DFT results

HSE06 ΔSCF predicts that a Ga atom (bonded to 3 N at 1.92 to 1.93 Å; 2.0 Å from the defect's centre; 5.9 Å into the GaN from the interface at the Ga face (0001) of GaN) at an N vacancy (charge +1; 6.0 Å into the GaN from the interface at the N face (000-1) of GaN) in a stack of GaN/Si3N4 heterostructure formed on the polar surfaces of GaN (remark: atoms' shifts narrowly missed their lab check; one small model of the interface) has a Ga 2p core-level shift (CLS) referenced to the same atom in the defect-free cell of 0.68 eV.
HSE06 ΔSCF on r2SCAN geometries gives a Ga atom (neighbours O at 1.86, 1.87 and 1.89 Å; H at 1.52 Å; nearest metal Ga at 3.03 Å; 1.52 Å from the defect) at an O vacancy holding one H (charge -1; as H on metal; the missing O was bonded to 3 Ga; nearest metals Ga at 2.0 Å, Ga at 2.0 Å, Ga at 2.6 Å, In at 3.2 Å and Ga at 3.3 Å) in In-Ga-O in the amorphous phase (In:Ga at. ratio 1:2) (remark: not checked against measurements; a learned potential made the glass; metals trap two of the electrons, and in HSE06 such forms are almost never as stable as charge +1; without the cell's charged background, about 0.2 eV higher per unit of positive charge) an EB(Ga 2p) − ⟨EB(Ga 2p, defect-free film)⟩ of -0.51 eV.
HSE06 ΔSCF on r2SCAN geometries gives a Ga atom (neighbours O at 1.87, 1.89, 1.95 and 2.12 Å; H at 1.73 Å; nearest metal Zn at 2.69 Å; 1.73 Å from the defect) at an O vacancy holding one H (charge +1; as H on metal; the missing O was bonded to 2 Ga and 1 Zn; nearest metals Zn at 1.9 Å, Ga at 2.0 Å, Ga at 2.4 Å, Zn at 3.2 Å and Ga at 3.3 Å) in Ga-Zn-O in the amorphous phase (Ga:Zn at. ratio 1:2) (remark: not checked against measurements; a learned potential made the glass; without the cell's charged background, about 0.2 eV higher per unit of positive charge) an EB(Ga 2p) − ⟨EB(Ga 2p, defect-free film)⟩ of 0.47 eV.
r2SCAN ΔSCF predicts that a Ga atom (with a share of the trapped electrons; neighbours O at 1.88, 1.92 and 1.97 Å; nearest metal In at 2.64 Å; 1.49 Å from the defect) at an O vacancy (charge 0; the missing O was bonded to 1 In and 2 Ga; nearest metals In at 1.4 Å, Ga at 1.5 Å, Ga at 2.5 Å, In at 3.4 Å and Ga at 3.6 Å) in In-Ga-O in the amorphous phase (In:Ga at. ratio 1:5) (remark: not checked against measurements; a learned potential made the glass) has an EB(Ga 2p) − ⟨EB(Ga 2p, defect-free film)⟩ of 0.03 eV.
HSE06 ΔSCF on r2SCAN geometries predicts that a Ga atom (with a share of the trapped electrons; neighbours O at 1.89, 2.03, 2.04 and 2.10 Å; nearest metal Ga at 2.42 Å; 3.63 Å from the defect) at an O vacancy holding one H (charge -1; as H on metal; the missing O was bonded to 3 Ga; nearest metals Ga at 1.9 Å, Ga at 2.0 Å, Ga at 2.2 Å, Ga at 3.0 Å and Ga at 3.2 Å) in Ga2O3 (amorphous) (remark: not checked against measurements; a learned potential made the glass; metals trap two of the electrons; without the cell's charged background, about 0.2 eV higher per unit of positive charge) has an EB(Ga 2p) − ⟨EB(Ga 2p, defect-free film)⟩ of -1.20 eV.
r2SCAN ΔSCF on HSE06 geometries gives a Ga atom (bonded to 2 O at 1.78 to 1.95 Å and 2 N at 1.92 to 1.93 Å; 2.0 Å from the defect's centre; 0.7 Å into the GaN from the interface at the Ga face (0001) of GaN) at an N vacancy (charge -1; 1.3 Å into the GaN from the interface at the Ga face (0001) of GaN) in a stack of GaN/SiO2 heterostructure formed on the polar surfaces of GaN (remark: atoms' shifts narrowly missed their lab check; one small model of the interface; atoms move off their sites) a Ga 2p core-level shift (CLS) referenced to the same atom in the defect-free cell of -0.28 eV.
r2SCAN ΔSCF predicts that a phosphorus–gallium divacancy (V_P–V_Ga) in 3C-GaP (charge -2, atom: Ga with 4 P at 2.31 to 2.39 Å, 3.8 Å from the defect) (remark: such values missed their lab check, which had only other elements; one k-point can split like atoms by about 0.3 eV) has a Ga 2p core-level binding energy shift from the defect-free crystal of -0.85 eV, an initial-state term of ΔEB(Ga 2p) (defective minus perfect crystal) of -0.83 eV and a final-state contribution to the Ga 2p core-level shift relative to the perfect crystal of -0.02 eV.
r2SCAN ΔSCF predicts that a Ga atom (with a share of the trapped electrons; neighbours O at 1.83, 1.83 and 1.96 Å; nearest metal In at 2.63 Å; 1.67 Å from the defect) at an O vacancy with one H 3.9 Å away (charge -1; as H on metal; the missing O was bonded to 1 In and 2 Ga; the metals nearest to the vacant site are In at 1.4 Å, Ga at 1.7 Å, Zn at 2.2 Å, Ga at 2.8 Å and Zn at 3.6 Å) in amorphous phase of In-Ga-Zn-O with 1:2:1 cation stoichiometry (remark: not checked against measurements; a learned potential made the glass; metals trap two of the electrons, and in HSE06 such forms are almost never as stable as charge +1; without the cell's charged background, about 0.2 eV higher per unit of positive charge) has an EB(Ga 2p) − ⟨EB(Ga 2p, defect-free film)⟩ of -0.50 eV.
r2SCAN ΔSCF predicts that a Ga atom (with a share of the trapped electrons; neighbours O at 1.84, 1.84 and 1.87 Å; nearest metal Ga at 2.40 Å; 1.68 Å from the defect) at an O vacancy (charge 0; the missing O was bonded to 2 Ga and 1 Zn; nearest metals Ga at 1.6 Å, Ga at 1.7 Å, Zn at 2.6 Å, Ga at 3.0 Å and Ga at 3.3 Å) in Ga-Zn-O in the amorphous phase (Ga:Zn at. ratio 5:1) (remark: not checked against measurements; a learned potential made the glass) has an EB(Ga 2p) − ⟨EB(Ga 2p, defect-free film)⟩ of -0.70 eV.
LAK ΔSCF on r2SCAN geometries predicts that a Ga atom (with a share of the trapped electrons; neighbours O at 1.87, 1.93, 1.98 and 2.24 Å; nearest metal In at 2.58 Å; 1.64 Å from the defect) at an O vacancy (charge 0; the missing O was bonded to 1 In, 2 Ga and 1 Zn; nearest metals In at 1.6 Å, Ga at 1.6 Å, Ga at 2.7 Å, Zn at 3.1 Å and Ga at 3.2 Å) in amorphous In-Ga-Zn oxide (In:Ga:Zn = 3:2:1) (remark: not checked against measurements; a learned potential made the glass; the structure isn't a minimum in HSE06) has an EB(Ga 2p) − ⟨EB(Ga 2p, defect-free film)⟩ of -0.70 eV.
r2SCAN ΔSCF predicts that a Ga atom (neighbours O at 1.81, 1.82 and 1.83 Å; H at 1.74 Å; nearest metal Ga at 2.90 Å; 1.74 Å from the defect) at an O vacancy holding one H (charge +1; as H on metal; the missing O was bonded to 1 In and 2 Ga; nearest metals Ga at 1.9 Å, Ga at 1.9 Å, In at 2.4 Å, In at 3.4 Å and Ga at 3.5 Å) in In-Ga-O in the amorphous phase (In:Ga at. ratio 1:1) (remark: not checked against measurements; a learned potential made the glass; without the cell's charged background, about 0.2 eV higher per unit of positive charge) has an EB(Ga 2p) − ⟨EB(Ga 2p, defect-free film)⟩ of 0.43 eV.
LAK ΔSCF on r2SCAN geometries gives a Ga atom (neighbours O at 1.83, 1.85, 1.87 and 1.91 Å; nearest metal Ga at 3.19 Å; 2.42 Å from the defect) at interstitial H (charge +1; as a hydroxyl; nearest metals Ga at 2.3 Å, Zn at 2.3 Å, Ga at 2.4 Å, Ga at 2.5 Å and In at 2.8 Å) in amorphous phase of In-Ga-Zn-O with 1:4:1 cation stoichiometry (remark: not checked against measurements; a learned potential made the glass; without the cell's charged background, about 0.2 eV higher per unit of positive charge) an EB(Ga 2p) − ⟨EB(Ga 2p, defect-free film)⟩ of 0.53 eV.